trigonal Rb3K3Pd3SiC5 in P31m, intermediate defect pair | optB88-vdW (remark: doubtful: it includes the strain energy of another functional's geometry) | pairwise interaction energy ΔE_int (positive = repulsive) 0.949 eV
monoclinic Mg3Al2Cd16Te21 in Cm, pair in the close arrangement | HSE06 (remark: doubtful: it includes the strain energy of another functional's geometry) | pairwise interaction energy ΔE_int (positive = repulsive) -0.380 eV
triclinic W3AgRh8 in P1, far configuration | rev-vdW-DF2 (remark: doubtful: it includes the strain energy of another functional's geometry) | pairwise interaction energy ΔE_int (positive = repulsive) 0.031 eV
monoclinic Pt8ZrSn7 in C2/m, pair in the close arrangement | HSE06 (remark: doubtful: it includes the strain energy of another functional's geometry) | pairwise interaction energy ΔE_int (positive = repulsive) -0.006 eV
triclinic Al12GeP7As2Sb2 in P1, pair in the close arrangement | LDA (remark: doubtful: it includes the strain energy of another functional's geometry) | pairwise interaction energy ΔE_int (positive = repulsive) -0.162 eV
monoclinic Sc2Cu2Hf2AsS7 in P21/m, intermediate defect pair | r2SCAN (remark: doubtful: the cell, or its vacuum, may be too small for this result) | pairwise interaction energy ΔE_int (positive = repulsive) -0.234 eV
triclinic Fe8CoPt5Ni2 in P1, pair in the close arrangement | PET-OMat-S (machine-learned potential) | pairwise interaction energy ΔE_int (positive = repulsive) -0.105 eV
monoclinic Ga8As5SeSb2 in C2, far configuration | PET-OMat-S (machine-learned potential) | pairwise interaction energy ΔE_int (positive = repulsive) 0.304 eV
triclinic Pt3Cu16Au2Zn3 in P1, intermediate defect pair | r2SCAN-L (remark: doubtful: it includes the strain energy of another functional's geometry) | pairwise interaction energy ΔE_int (positive = repulsive) -0.137 eV
triclinic Y4Zn2Ge2AsN7 in P1, intermediate defect pair | PBEsol (remark: doubtful: the reference from which the result counts may be unsound) | pairwise interaction energy ΔE_int (positive = repulsive) 2.486 eV
Sc4Al4SO11 in P1, far pair | r2SCAN | pairwise interaction energy ΔE_int (positive = repulsive) -0.550 eV
triclinic Sc14Hf14Ir19Pd2 in P1, pair in the close arrangement | r2SCAN (remark: doubtful: the cells may differ in a second way, such as a distortion that only some of them made, so their differences needn't come from the stated change) | pairwise interaction energy ΔE_int (positive = repulsive) -0.101 eV
Ga6Al15Si2P19 in P1, far pair | CHGNet 0.3.0 (machine-learned potential) | pairwise interaction energy ΔE_int (positive = repulsive) -0.112 eV
rhombohedral Na9Li6Mg in R3m, pair in the close arrangement | PBEsol (remark: doubtful: the cells may differ in a second way, such as a distortion that only some of them made, so their differences needn't come from the stated change) | pairwise interaction energy ΔE_int (positive = repulsive) -0.346 eV
rhombohedral PtAu5Zn2 in R-3m, far configuration | HSE06 (remark: doubtful: it includes the strain energy of another functional's geometry) | pairwise interaction energy ΔE_int (positive = repulsive) -0.233 eV
monoclinic Nb7B6S in C2, intermediate defect pair | r2SCAN+SOC (remark: doubtful: it includes the strain energy of another functional's geometry) | pairwise interaction energy ΔE_int (positive = repulsive) 0.336 eV
triclinic Pd8PtTe6 in P1, far configuration | HISS (remark: doubtful: it includes the strain energy of another functional's geometry) | pairwise interaction energy ΔE_int (positive = repulsive) 0.122 eV
tetragonal Ag8PdZnAl2 in I4mm, far configuration | r2SCAN (remark: doubtful) | pairwise interaction energy ΔE_int (positive = repulsive) 0.143 eV
Ti9Sc2Al25 in Immm, middle pair | BEEF-vdW (remark: doubtful: it includes the strain energy of another functional's geometry) | pairwise interaction energy ΔE_int (positive = repulsive) -0.312 eV
monoclinic Mo4Cr2S4AsSe7 in Pm, pair in the close arrangement | MACE-MPA-0 (machine-learned potential) (remark: doubtful: it includes the strain energy of another functional's geometry) | pairwise interaction energy ΔE_int (positive = repulsive) -0.352 eV
monoclinic La6Au3Cd2Cu10Sn9 in C2, pair in the close arrangement | r2SCAN (remark: doubtful) | pairwise interaction energy ΔE_int (positive = repulsive) -0.172 eV
monoclinic Au6Ag15Zn10Ni2 in C2/m, intermediate defect pair | PBEsol (remark: doubtful) | pairwise interaction energy ΔE_int (positive = repulsive) 0.048 eV
trigonal Ta7BiGa4C4 in P-3m1, far configuration | PBEsol (remark: doubtful) | pairwise interaction energy ΔE_int (positive = repulsive) -0.237 eV
Na3Sr3La3O2F16 in P1, close pair | PBEsol | pairwise interaction energy ΔE_int (positive = repulsive) -2.458 eV
Rh15Ir2Pt19 in Cm, close pair | HSE06 (remark: doubtful: it includes the strain energy of another functional's geometry) | pairwise interaction energy ΔE_int (positive = repulsive) -0.088 eV
Si35C33O2 in P3, far pair | OFR2 (remark: doubtful: it includes the strain energy of another functional's geometry) | pairwise interaction energy ΔE_int (positive = repulsive) 0.602 eV
monoclinic Ga2Al5SiP2Sb6 in Cm, intermediate defect pair | BEEF-vdW (remark: doubtful: it includes the strain energy of another functional's geometry) | pairwise interaction energy ΔE_int (positive = repulsive) -0.078 eV
Y4Nb2Ir8GaSi5 in Cmm2, far pair | PET-OMat-S (machine-learned potential) | pairwise interaction energy ΔE_int (positive = repulsive) 0.045 eV
tetragonal YSc6Se7S in P-4m2, intermediate defect pair | AM05 (remark: doubtful: it includes the strain energy of another functional's geometry) | pairwise interaction energy ΔE_int (positive = repulsive) 0.252 eV
monoclinic La3Ni3Au3Sn5Sb in P2, far configuration | r2SCAN (remark: doubtful: the reference from which the result counts may be unsound) | pairwise interaction energy ΔE_int (positive = repulsive) 0.022 eV
orthorhombic Mg7CdGe4O16 in C2221, intermediate defect pair | OFR2 (remark: doubtful: it includes the strain energy of another functional's geometry) | pairwise interaction energy ΔE_int (positive = repulsive) -0.178 eV
In5GaAl3As9 in P1, middle pair | HSE06 (remark: doubtful: the reference from which the result counts may be unsound) | pairwise interaction energy ΔE_int (positive = repulsive) 0.086 eV